First-principles data

Within r2SCAN, an O atom (bonded to 2 In and 1 Ga; to 2 In, 1 Ga and 1 Zn without the defect; 3.22 Å from the defect) at an O vacancy holding one H (charge +1; as H on metal; the missing O was bonded to 1 In and 3 Zn; nearest metals Zn at 1.9 Å, Zn at 2.3 Å, In at 2.6 Å, Zn at 2.9 Å and Ga at 3.2 Å) in amorphous InGaZnO4 (cooled at 270 K/ps) (remark: such values missed their lab check; a learned potential made the glass; includes a lasting rearrangement of the glass) is found to have a ¹⁷O quadrupole coupling constant (C_Q) of 2.51 MHz and an asymmetry parameter of the nuclear quadrupole interaction of 0.59.